DFT (r2SCAN) run on Cu (Fm-3m), ordered alloy with Pd on 1 of 16 Cu sites, neutral Cu15Pd cell of symmetry Im-3m (remark: good to about 1 Å³) finished: ΔV per Pd atom vs. the undoped host = 4.0 Å^3